Na2HgSiS4 (I-42m) | PET-OMat-S (machine-learned potential) | min. optical phonon freq. at Γ (imag. as negative): 45.68 cm⁻¹
MoTiCN (P31m) | TASK | density of electronic states g(E) within roughly 0.4 eV on either side of the Fermi level: 0.421 states/eV per atom